DFT results

compound; space group; case; method; remark; result
bare RuAl(110); -; "surface Al atom (bonded to 6 Ru and 3 Al, and to O of the adsorbate; 0.1 Å above the adsorbate-free surface's top heavy atom) beside reacted MoOCl4 (split into Cl3MoO (on Al and Ru) and Cl (on Al and Ru)), coverage 1.00 per nm²"; PBEsol ΔSCF on r2SCAN+rVV10 geometries; "its lab check passed, but had no case like this; its calibration, in a metal, may not carry over; other products may be lower"; Al 2p3/2 core-level binding energy relative to E_F (calibrated against one experimental peak) 72.21 eV
gas-phase protolysis Ru(EtCp)2 + HCl → Ru(EtCp)Cl + EtCpH; -; EtCpH: 1-ethylcyclopentadiene; PW6B95-D3(BJ)//ωB97X-D3(BJ); the same calculation in ωB97M-V missed its lab check on transition metals' reaction enthalpies; molar reaction enthalpy Δ_rH at T = 298 K 191.3 kJ/mol
amorphous Ga2O3; -; "O atom (bonded to 4 Ga; to 3 Ga without the defect; 2.87 Å from the defect) at an O vacancy (charge +2; the missing O was bonded to 3 Ga; nearest metals Ga at 2.4 Å, Ga at 2.5 Å, Ga at 2.6 Å, Ga at 3.5 Å and Ga at 3.5 Å)"; r²SCAN; "such values missed their lab check; a learned potential made the glass; includes a lasting rearrangement of the glass"; "nuclear quadrupole coupling constant C_Q of ¹⁷O 2.75 MHz; asymmetry parameter of the nuclear quadrupole interaction 0.63"
α-SnO; -; H interstitial defect neighboring a H interstitial defect, net charge +2 e; r²SCAN; -; "net Bader charge of one oxygen atom located 4.0 Å from the centre of the defect -1.31 e; net Bader charge of one tin atom located 4.4 Å from the centre of the defect 1.34 e; average Bader charge of 2 Sn atoms 4.5 Å from the defect center 1.29 e; net Bader charge of one tin atom located 4.7 Å from the centre of the defect 1.31 e; net Bader charge of one oxygen atom located 6.2 Å from the centre of the defect -1.31 e"
first reaction intermediate formed when HF breaks the Si-Ge bond of SiH2(GeH3)-GeH3 (a model cluster for SiGe) in water; -; "3 further explicit waters, etchant at 1 mol/L, associative path; at this point: adduct"; ωB97M-V/SMD//B3LYP-D4; -; "Wiberg bond index (WBI) for the Si-Ge bond to the departing group 0.95; intrinsic atomic orbital (IAO) charge on the Si center 0.60 e; leaving-germanium IAO charge 0.16 e; Si–F Wiberg index for the newly created bond 0.30"
pristine Cu(111); -; "MoO2Cl2 adsorbed on a full inhibitor layer of 3-hexyne (bound by hexyne → C6H9* + ½ H2; 2.7 per nm²), less one molecule per cell,, 1.48 nm² slab cell, gas phase at 10 Pa"; transition-state theory on rev-vdW-DF2//r2SCAN+rVV10; "not checked against measurements; with estimated vibrations"; log10 θ_mol,eq (fractional, non-reactive) at 400 °C -5.0
amorphous phase of HfO2; -; one Ar atom, deepest energy well in a single cell, centered 2.34 Å from the closest atom of the undisturbed matrix, with a closest contact of 2.57 Å between Ar and O; PBE0-D3(BJ) on r2SCAN+rVV10 geometries; "not checked against measurements; a learned potential made the glass; bonds of the glass change"; incorporation energy relative to the isolated gas species (negative if bound) 1.65 eV
pristine Mo(110); -; "MoO2Cl2 adsorbed on a full inhibitor layer of thiophene (bound by thiophene → C4H4S*; 2.6 per nm²), less one molecule per cell,, 1.54 nm² slab cell, gas phase at 10 Pa"; transition-state theory on r2SCAN+rVV10; "not checked against measurements; with estimated vibrations"; log10 θ_mol,eq (fractional, non-reactive) at 400 °C 0.0
non-crystalline Al2O3 with 7.2 surface OH groups per square nanometer; -; reaction OH* + Hacac → acac* + H2O (Hacac = acetylacetone (enol)), 1.11 nm² slab cell, gas phase at 10 Pa; transition-state theory on rev-vdW-DF2//r2SCAN+rVV10; "this method missed its lab check on sticking probabilities; one patch of a glass that a learned potential made; other bonds change too; the slab has a lower form"; base-10 logarithm of the reverse rate coefficient in s⁻¹ at 250 °C 10.8
amorphous In-Ga-Zn oxide (In:Ga:Zn = 2:1:2); -; O atom (bonded to 3 In and 1 Ga at 1.89 to 2.28 Å), defect-free, quenched sample 3; HSE06 on r2SCAN geometries; "such values missed their lab check; a learned potential made the glass"; nuclear quadrupole coupling constant C_Q of ¹⁷O 2.20 MHz
amorphous InGaZnO4 cooled from the melt at 3 K/ps; -; "O atom (bonded to 1 In, 1 Ga and 1 Zn; 3.64 Å from the defect) at an O vacancy (charge +2; the missing O was bonded to 2 In, 1 Ga and 1 Zn; nearest metals In at 2.4 Å, In at 2.5 Å, Zn at 2.5 Å, Ga at 2.9 Å and Ga at 3.4 Å)"; r²SCAN; "not checked against measurements; a learned potential made the glass; without the cell's charged background, about 0.2 eV higher per unit of positive charge; with the core hole its sign may differ"; "O 1s XPS binding energy shift (initial-state approximation) referenced to the mean of all O sites in the defect-free film -0.36 eV; change in the atom's initial-state O 1s binding energy on introducing the defect 0.02 eV"
interstitial H in amorphous In-Ga-Zn oxide (In:Ga:Zn = 4:2:3); -; 168-atom sample no. 5; r²SCAN; "a learned potential made the glass; the activation energy is too high, to judge by measurements"; percolation threshold energy for long-range hopping above the most stable site, charge state +1 1.55 eV
first transition state in the aqueous cleavage of the Si-Si bond of Si(OH)3-SiH3 (a cluster model of silicon) by HF2⁻; -; "6 further explicit waters, etchant at 1 mol/L, associative path; at this point: Si-F forms"; ωB97M-V/SMD//B3LYP-D4; -; "Si-Si Wiberg bond order (bond to the leaving group) 0.90; intrinsic atomic orbital (IAO) charge on the Si center 1.53 e; leaving-silicon IAO charge 0.32 e; Wiberg bond index of the forming Si–F bond 0.15"
InAs; F-43m; glide on (111) with slip vector 1/2[1-10], glide-set plane; PBEsol on r2SCAN geometries; not checked against measurements; unstable stacking fault energy γ_usf with relaxation only normal to the slip plane 2672 mJ/m²
polar orthorhombic (Pca21) ZrO2 with Ti on 6.25% of the cation sites; -; (111) film at -1% biaxial strain, one quasi-random Zr30Ti2O64 cell, uniform polarization reversal through the tetragonal structure; r2SCAN+rVV10; -; "volume per cation at the transition state 33.51 Å³; calculated energy gap (at the transition state) 3.60 eV"
amorphous In-Ga oxide (In:Ga = 1:1); -; "In atom (neighbours O at 2.04, 2.05, 2.10 and 2.28 Å; nearest metal Ga at 3.07 Å; 2.33 Å from the defect) at an O vacancy holding one H (charge 0; as H on metal; the missing O was bonded to 3 In and 1 Ga; nearest metals In at 1.6 Å, Ga at 2.2 Å, In at 2.3 Å, In at 3.3 Å and Ga at 3.6 Å)"; LAK on r2SCAN geometries; "not checked against measurements; a learned potential made the glass; the isotropic part lacks core polarization; this form is never the stable one in HSE06"; "isotropic ¹¹⁵In HFCC 655 MHz; principal ¹¹⁵In hyperfine coupling constant of least magnitude 605 MHz; intermediate-magnitude principal value of the ¹¹⁵In hyperfine tensor 609 MHz; ¹¹⁵In HFCC (largest-magnitude principal component) 752 MHz"
Al0.75Sc0.25N (wurtzite), Ga content 16.7% of cation sites; -; biaxially strained (0%) (0001) film, single Al28Sc12Ga8N48 SQS, coherent polarization reversal through the layered hexagonal phase; r²SCAN; not checked against measurements; "polarisation switching barrier 339.0 meV per formula unit; energy of the switched state referenced to the as-built state, dopants staying on the same sites 4.7 meV per formula unit"
bare Ru(0001) surface; -; "Ru atom (in C8H10ORu; bonded to 7 C, and to 3 Ru of the surface) of reacted RuCpEt(CO)2 (split into C8H10ORu (on Ru) and CO (on Ru)), coverage = 0.99/nm2"; r2SCAN+rVV10; other products may be lower; "shortest Ru-C bond distance 1.93 angstrom; largest bonded Ru–C distance 2.30 angstrom; shortest bond length Ru-Ru (to the surface) 2.58 Å; longest bond length Ru-Ru (to the surface) 2.85 Å; vertical distance above the highest heavy atom of the adsorbate-free surface 2.3 angstrom"
the Σ43 (761)[-111] symmetric tilt grain boundary in bcc Ta; -; -; r²SCAN; "this method missed its lab check; may depend on the cell's size"; "grain boundary energy (γ_gb) 0.991 J/m2; ΔV/A 0.06 angstrom"
SiMe3(OMe) adsorbed on dried amorphous SiO2, with strained, exposed Si and 1.4 free OH per nm²; -; molecular adsorption, coverage 0.69 nm⁻²; rev-vdW-DF2//r2SCAN+rVV10; "the same calculation in r2SCAN+rVV10 missed its lab check; one small patch, and a learned potential made the glass; the surface is metastable, as it has a lower form"; adsorbate binding energy E_b (more negative = stronger binding) -1.38 eV
zinc-blende GaAs; F-43m; Be on Ga's site next to interstitial H, charge 0, C3v symmetry; PBEsol at r2SCAN's lattice; -; "H-As bond distance at the defect in the 64-site cell with one k-point 1.566 angstrom; Be-H bond distance at the defect in the 64-site cell with one k-point 1.686 angstrom"
diamond-cubic Ge; -; substitutional Ga dopant, defects of charge -1 at 1 × 10²⁰ cm⁻³, no scattering by free electrons or holes; HSE06 (partly with r2SCAN force constants) + T-matrix and Boltzmann transport; the same calculation in r2SCAN missed its lab check on dopants that give free carriers; "lattice thermal conductivity reduction at 300 K 6.6 %; 300 K thermal resistivity rise due to defects 1.1 m K/kW"
Cd4Cu7As; Pnnm; crystal structure from r2SCAN, cell edges c, a, b in order of increasing length; PBEsol + Boltzmann transport with a constant mean free path; the same calculation in r2SCAN missed its lab check; "Hall carrier density at 295 K from the absolute value of the average Hall coefficient 5.15 ×10²² cm⁻³; μ_Hall/ℓ (T = 295 K, MFP ℓ in nm) 0.738 cm²/(V s)"
4-layer-thick MoSe2 film with an AbA–CaC–AcA–CaC stacking pattern; -; site letters run upward through the stack, cations lowercase and anions uppercase; r2SCAN+rVV10; not checked against measurements; calculated energy gap 1.12 eV